With vdW-DF-cx, we obtain for AuBa$_2$O$_3$ [No. 71] a DOS near E$_F$ (about ±0.2 eV) of 0.075 states/eV per atom.

With GGA-PBEsol, we obtain for Ni$_4$Mn$_3$Co [No. 123] (remark: not the ground state) a DOS near E$_F$ (about ±0.2 eV) of 1.320 states/eV per atom, a spin polarization near E$_F$ of 11.20 % and a maximum local spin moment of 1.777 μB.